crystal  space group  case  functional  result
Ba₂Pd₅Ge₄  Cmce  r2SCAN-optimized geometry with lattice parameters c < a < b  HSE06 hybrid DFT  mean Fermi velocity 5.00 ×10⁵ m/s
gaseous WCl5(NMe3)  -  -  PBE0-D3(BJ)  shortest W-Cl distance (centre to ligand) 2.262 Å; longest W-Cl distance (centre to ligand) 2.321 Å; W-N distance (centre to ligand) 2.415 Å; intrinsic atomic orbital charge on the central W 1.28 e; Bader charge on the central W 2.37 e